Simulation summary

When Hg1 Pb1 S3 Te2 Zn3 (space group No. 8) is calculated with DFT (PBEsol), the formation energy is -0.41 eV per atom.
We ran r²SCAN+D3(BJ) on Ga2 Li2 S3 Se1 (space group No. 160) and found that its volume is 20.1 Å³ per atom.
We ran DFT (r2SCAN) on Br1 N1 Th1 (space group No. 129) (biaxially strained by -1.5% in the (001) plane) and found that its lattice constant a is 4.010 Å, its lattice constant c is 8.516 Å, its density is 7.903 g/cm³, its mean distance to the nearest neighbour is 2.661 Å, its shortest distance from N to its first shell of neighbours is 2.327 Å and its longest distance from N to its first shell of neighbours is 2.327 Å. As measured, unstrained Br1 N1 Th1 (PbFCl type, P4/nmm) has a = 4.11, c = 7.468 Å.
When Hg1 Se2 Sn2 Te1 (space group No. 156) is calculated with rev-vdW-DF2, the formation energy is -0.31 eV per atom.